First-principles data

SnHfO₄ in Cmmm, #65, (100)-oriented surface, 6.8 Å film by DFT-PBEsol → VBM depth below vacuum 7.73 eV
Al₄ZnMgO₈ in F4̄3m, #216 by r²SCAN+D3(BJ)-ATM → CBM effective mass 0.38 m0
MoGeSi in P2₁/m, #11, (010)-oriented surface, 5.1 Å film by DFT-PBEsol (remark: doubtful: it includes the strain energy of another functional's geometry) → E_surf 2.23 J m-2
SnGeN₂ in Ima2, #46, (010)-oriented surface, 3.8 Å film by HSE06@PBE → VBM depth below vacuum 5.45 eV